Computed values

Q: What does the study of a defect in HSE06 (with r²SCAN's lattice and size correction) give for tin incorporated on the aluminum sublattice in ScAlSe3 in C2/m?
A: The EC − ED for Sn (HSE06) is 0.55 eV, the EA − E_VBM of the defect (HSE06) is 1.46 eV and the HSE06 ionization energy of the deepest defect level, measured from the nearer band edge is 0.55 eV.